First-principles data

Task: estimate the optB86b-vdW on r²SCAN geometries result for Hf solute in VN (vanadium(III) nitride) (space group P-6m2, #187) (chemical potentials bounded by the elemental phases or spontaneous vacancy formation, competing compounds not considered) (remark: the same calculation in r2SCAN missed its lab check; this route is in doubt).
Answer: equilibrium activation energy of diffusion by V vacancies, from its most stable site (V-rich) 6.67 eV and equilibrium activation energy of diffusion by V vacancies, from its most stable site (N-rich) 3.94 eV

Q: What does PBEsol on r²SCAN geometries give for Cr solute in V2N (divanadium nitride) (space group P-31m, #162) (chemical potentials bounded by the elemental phases or spontaneous vacancy formation, competing compounds not considered) (remark: the same calculation in r2SCAN missed its lab check)?
A: The equilibrium activation energy of diffusion by V vacancies, from its most stable site (V-rich) is 5.69 eV and the equilibrium activation energy of diffusion by V vacancies, from its most stable site (N-rich) is 4.01 eV.